formula & space group & case & theory & remark & work function [eV] \\
\hline
(100) tetragonal AsLaNiRhSn surface & P4/nmm & 6.4 Å thick film & PBEsol & doubtful: the cell's symmetry or starting geometry may have kept it from a lower structure & 3.95 \\
monoclinic ordered Hf$_{0.5}$Ti$_{0.5}$Se$_{1.25}$Te$_{0.75}$ & Pm & freestanding sheet, 3L & LDA & doubtful & 5.26 \\
(10-10) hexagonal InNiY surface & P-62m & 6.4 Å thick film & HSE06 & - & 2.94 \\
(10-10) rhombohedral AuV$_{6}$ surface & R-3 & 16.1 Å thick film & HSE06 & - & 4.27 \\